Calculated properties

| compound | space group | system | method | surface energy [J/m2] |
|---|---|---|---|---|
| In2GaSbAs2 | P3m1 | (11-20) face, 8.8 Å thick film | SevenNet-l3i5 (machine-learned potential) | 0.40 |